Calculated properties

Task: estimate the PET-OMAD-S (machine-learned potential) result for B2 Ti1 V1 [Amm2] (1 + 1 superlattice).
Answer: formation energy per atom -0.90 eV/atom

Q: What does LAK give for Co1 Ta2 [I4/mcm]?
A: The optical reflectivity at a wavelength of 589 nm is 54.86 %, the 589 nm refractive index is 3.576, the extinction coefficient κ (λ = 589 nm) is 3.278, the 193 nm refractive index is 1.708 and the extinction coefficient κ (λ = 193 nm) is 2.535.